Calculated properties

- diamond cubic silicon (Fd-3m), Be_Si, charge -1, spin 1/2, about C3v symmetry, nucleus: Si with 3 Si at 2.36 Å and 1 Be at 2.37 Å, with the most spin: PBEsol on HSE06 geometries (remark: probably depends on the cell's size) N↑ − N↓ in the atom's Voronoi cell 0.116 electrons